Calculated properties

TiReMoS3Se3 [Cm]
functional: v2-sregTM
density of states within about 0.4 eV of the Fermi level: 0.177 states/eV per atom

monoclinic yttrium scandium selenide (Y4ScSe7) [Cm, No. 8], neutral V_Se (site 4 of 7), 36-site supercell, all Δμ = 0 relative to the elemental phases
functional: PET-OMAD-S (machine-learned potential)
formation energy: 4.27 eV

TiSnPtS6 [Cm]
functional: HSEsol
calculated band gap: 1.67 eV

monoclinic titanium ruthenium oxide (TiRu3O8) [P2/m, No. 10], neutral Ti_Ru (site 2 of 2), 48-site supercell, all Δμ = 0 relative to the elemental phases
functional: HSE06
remark: doubtful: it includes the strain energy of another functional's geometry
formation energy: -5.53 eV

Sr2Au3Bi [Fmmm], neutral Au vacancy (site 1 of 2), 36-atom cell
functional: r²SCAN
density of states within about 0.4 eV of the Fermi level: 0.271 states/eV per atom

beta-selenium dioxide, Sn_Se (site 1 of 2), 1 in every 16 substituted
functional: HSE06+D3(BJ)
calculated widest gap near the Fermi level: 4.202 eV
calculated gap between filled and empty levels: 4.202 eV

Sc6PAs5 [C2/m]
functional: PET-OMat-S (machine-learned potential)
formation energy: -1.39 eV/atom

orthorhombic Cu3AsTe4 (010) surface [Pmn21, No. 31], film thickness 14.3 Å
functional: r²SCAN
surface energy: 0.27 J/m2

tetragonal strontium calcium silicide (SrCaSi) [P4/nmm, No. 129]
functional: HSE06
calculated band gap: 0.88 eV

cubic ordered ZrAuAl0.25Ga0.75 [P-43m, No. 215]
functional: r2SCAN+SOC
volume: 20.5 Å³/atom

trigonal Ba2H3I [P-3m1, No. 164], neutral V_I, calculated in a cell of 24 atoms
functional: r²SCAN
mean outward shift of the defect site's first shell of neighbours: -0.005 Å
largest shift of a host atom: 0.024 Å

orthorhombic MnCo3Ga2 intermetallic [Cmmm, No. 65]
functional: r²SCAN
remark: doubtful
shear modulus (Hill average): 89.14 GPa
Young's modulus (Hill average): 227.2 GPa
Poisson's ratio (Hill average): 0.274
longitudinal speed of sound in a polycrystal: 5.711 km/s
transverse speed of sound in a polycrystal: 3.185 km/s
elastic Debye temperature: 465.2 K

hexagonal ordered Mg0.5Zn1.5MnSe3 [P-62m, No. 189]
functional: LDA
net magnetic moment: 0.83 μB/atom

monoclinic CrTe2I [C2/m, No. 12]
functional: HSE06+D3(BJ)
calculated widest gap near the Fermi level: 0.558 eV
calculated gap between filled and empty levels: 0.558 eV
largest spin moment on one atom: 3.391 μB

trigonal ZrSi3S8 [P-3m1, No. 164]
functional: r2SCAN+rVV10
mean electron effective mass: 0.36 m_e

TaW3S4Se4 [Pmm2]
functional: GFN1-xTB (tight binding)
density of states within about 0.4 eV of the Fermi level: 0.363 states/eV per atom

tetragonal ordered Sr0.5Ca0.5IrSi [P4mm, No. 99], Co_Ir, 1 in every 8 substituted
functional: LDA
density of states within about 0.4 eV of the Fermi level: 0.491 states/eV per atom

perovskite gadolinium manganite (100) surface, film thickness 11.1 Å
functional: HSE12
remark: not the ground state
net magnetic moment: 2.20 μB/atom

LiInSi2O6 pyroxene, Zn_In, 1 in every 4 substituted
functional: r²SCAN
net spin moment of the cell: 1 μB
largest spin moment on one atom: 0.239 μB

orthorhombic ordered Cd0.25Hg0.75S [Pmn21, No. 31]
functional: GW (G0W0 from HSE06)
calculated widest gap near the Fermi level: 0.678 eV
calculated gap between filled and empty levels: 0.678 eV

Mg2YCu2Ge2 [R-3m], (11-20) surface, 4.2 Å film
functional: LDA
density of states within about 0.2 eV of the Fermi level: 0.534 states/eV per atom

cubic cerium tin sulfide (CeSn3S8) [Pm-3m, No. 221]
functional: PBEsol
density of states within about 0.4 eV of the Fermi level: 0.853 states/eV per atom

diamond-cubic Ge [Fd-3m], V substituting for Ge, 1 in 54
functional: r²SCAN
lattice constant a: 5.682 Å
mean distance from the doped site to its 4 nearest neighbours: 2.468 Å
change in volume per atom: 0.412 %

orthorhombic Cr3Pt2Au3 intermetallic [Cmmm, No. 65]
functional: LDA
remark: not the ground state; doubtful: it includes the strain energy of another functional's geometry
energy of mixing from Cr3Pt5 and Cr3Au5 in the Cmmm structure: 50.69 meV/atom